First-principles data

CoPb2 (I4/mcm) by DFT (PBEsol) → volume 20.1 Å^3/atom
Fe3Ru (P63/mmc, hexagonal) by r2SCAN meta-GGA → ρ 10.29 g/cm³, average nearest-neighbour interatomic distance 2.438 Å, unit cell dimension a 5.029 Å, unit cell dimension c 3.960 Å, average distance from Ru to its 12 nearest neighbors 2.501 Å